DFT results

ordered In0.75Ga0.25S (No. 6) was studied in PBE+D3, where its directional harmonic mean hole mass ⟨1/mh*⟩⁻¹ equals 0.281 m₀.
Within GGA-PBEsol, a neutral Li_i center in ordered Hf0.5Zr0.5O2 (No. 115) (24-atom cell, from the pure elements) is found to have a ΔEf of 1.7 eV.
A sheet of CaMg2I6 was studied in HSE, where its calculated maximum bandgap in the neighbourhood of the Fermi energy equals 4.765 eV and its calculated gap between the highest occupied and lowest unoccupied levels equals 4.765 eV.
a CaBe2Ge2(100) slab (No. 129) (6.0 Å film) was studied in PET-OMAD-S (machine-learned potential), where its surface energy per unit area equals 1.0 J/m^2.
Within HSEsol, Li2GaAlO4 (No. 20) is found to have a calculated maximum bandgap in the neighbourhood of the Fermi energy of 5.661 eV and a calculated gap between the highest occupied and lowest unoccupied levels of 5.661 eV.
Within rSCAN, a NaBiS2(11-20) slab (No. 166) (8.1 Å film) is found to have a conduction band minimum below the vacuum level of 2.9 eV.
The (11-20) surface of CuZnSSe (P3m1) (3.8 Å film) was studied in GGA-PBE, where its mean distance to the closest neighbouring atom equals 2.233 Å, its separation of the film's two opposite outermost atomic planes equals 2.588 Å and its shortest interatomic contact equals 2.198 Å.
The (100) surface of SiGe (I-4m2) (5.9 Å film, hydrogen-capped) was studied in GGA-PBEsol, where its z_max − z_min of the non-H nuclei in the slab equals 3.914 Å and its minimum pair distance r_min (H atoms omitted) equals 2.346 Å.
Within HSE06@PBE, the (110) surface of C (Fd-3m) (7.5 Å film, hydrogen-capped) is found to have a conduction band minimum below the vacuum level of 0.8 eV.
Within GGA-PBE, a 2D sheet of HfZrSeSTe2 (remark: doubtful: it includes the strain energy of another functional's geometry) is found to have a mixing enthalpy ΔH_mix with respect to HfZrSe2Te2 and HfZrS2Te2 in the same 2D structure of 1.665 meV atom⁻¹.
A 2D sheet of Ge4SSeTe2 (No. 6) (1 layer) was studied in DFT-LDA (remark: doubtful: it includes the strain energy of another functional's geometry), where its E_form equals -0.1 eV/atom.
Within HSE06@PBE, the (11-20) surface of Ga2PAs (P3m1) (7.8 Å film) is found to have a calculated lowest direct bandgap of 2.446 eV. Experiment gives GaP0.5As0.5 (alloy, F-43m) a smallest direct gap of 2.04 eV (polycrystal, 1e+17 carriers per cm³, 300 K, electroreflectance).
an ordered Zr0.5Ti0.5N(110) slab (No. 123) (6.6 Å film) was studied in GGA-PBEsol, where its mean distance to the closest neighbouring atom equals 2.132 Å, its separation of the film's two opposite outermost atomic planes equals 4.592 Å and its shortest interatomic contact equals 1.996 Å.
a ferroelectric LiTaO3(11-20) slab (No. 161) (5.2 Å film) was studied in HSE06@PBE, where its calculated lowest direct bandgap equals 5.611 eV. When bulk LiTaO3 (R3c) is measured, the smallest direct gap is 4.9 eV (298 K).
GdNi5 (No. 191) was studied in WC, where its calculated band gap equals 0.0 eV.
Within HSE06@PBE, a 2D sheet of SnO (No. 31) (1 layer) is found to have a calculated lowest direct bandgap of 3.651 eV. In experiments on bulk SnO (P4/nmm), the smallest direct gap is 2.27 eV.
Within GGA-PBE, InGaO3 (No. 148) (remark: doubtful: it includes the strain energy of another functional's geometry) is found to have an E_form of -1.6 eV/atom.
Within GGA-PBEsol, a Sn_In center in In2MnFeO6 (No. 187) (25% Sn) (remark: not the ground state; doubtful) is found to have a density of states within about 0.4 eV of the Fermi energy of 0.251 states/eV per atom, a near-EF spin polarization of -46.64 %, a cell spin magnetic moment of 9.21 μB and a largest atomic spin magnetic moment of 3.629 μB.
Within GGA-PBE, a neutral V_Te center in a sheet of B2S2Te (35-atom cell) is found to have a vertical distance between the top and bottom atoms of 6.460 Å, an average outward displacement of the defect's nearest neighbors of -0.055 Å and a largest displacement of a host atom of 0.184 Å.
Within GGA-PBEsol, a neutral V_Si center in TaSiC2 (No. 160) (28-atom cell) is found to have an average outward displacement of the defect's nearest neighbors of 0.342 Å and a largest displacement of a host atom of 0.394 Å.
Zn3CdAs8 (C222) was studied in GGA-PBEsol, where its Hill-averaged shear modulus GH equals 27.35 GPa, its E_Hill equals 69.85 GPa, its highest Γ-point phonon frequency of the simulation cell equals 256.5 cm⁻¹, its CdAs2–ZnAs2 mixing energy (I4122 endmembers as reference) equals 2.380 meV atom⁻¹, its Poisson's ratio (Hill) equals 0.277 and its vL (polycrystal) equals 3.913 km s⁻¹.
ordered Ti0.5Zr0.5Te2 (No. 10) was studied in RPBE (remark: doubtful: the k-mesh, or the interpolation on it, may be too coarse), where its density of states within about 0.2 eV of the Fermi energy equals 0.360 states/eV per atom.
Ba3TaNbO8 (R3m) was studied in SevenNet-l3i5+D3(BJ) (machine-learned potential), where its average volume per atom equals 18 A^3/atom.
In3GaAl2P2As4 (P1) was studied in GGA-PBEsol, where its mean Ga–neighbor distance (4 nearest neighbors) equals 2.442 Å.
A 2D sheet of As2Se3 (No. 12) (1 layer) was studied in HSE, where its calculated lowest direct bandgap equals 1.387 eV. Experiment gives bulk As2Se3 (phase not stated) a smallest direct gap of 2.0 eV (single crystal, 300 K, optical absorption).
WMnCo2P2 (No. 31) was studied in GGA-PBEsol, where its E_form equals -0.6 eV/atom.
CuSn4 (Ccce) was studied in WC, where its density of states within about 0.4 eV of the Fermi energy equals 0.429 states/eV per atom.
Within DFT-LDA, a neutral V_Te center in 2H-MoTe2 (No. 194) (24-atom cell, Mo-rich) (remark: doubtful: it includes the strain energy of another functional's geometry) is found to have a ΔEf of 2.8 eV.
a trirutile MgTa2O6(100) slab (9.5 Å film) was studied in GGA-PBEsol, where its mean distance to the closest neighbouring atom equals 1.921 Å, its separation of the film's two opposite outermost atomic planes equals 9.208 Å and its shortest interatomic contact equals 1.814 Å.
Within GGA-PBE, a Ti2NBr(11-20) slab (No. 187) (7.7 Å film) is found to have a density of states within about 0.2 eV of the Fermi energy of 0.829 states/eV per atom.
Within GGA-PBE, a 2D sheet of ZrSnSe4 is found to have a density of states within about 0.4 eV of the Fermi energy of 0.216 states/eV per atom.
Ge5STe4 (Cm) was studied in HSE06@PBE, where its calculated lowest direct bandgap equals 0.931 eV.